r2SCAN+U gives the (001) surface of Ni3Mo2O8(SeO3) [P-1] (ending in O over 2 O, from the bulk band edges) an electron affinity of 4.58 eV. HSE06 gives Hg2GeSiP4(0 0 1) surface [I-4, no. 82] (outermost layer half a plane of P, subsurface HgSi, from the bulk band edges) an electron affinity of 4.23 eV.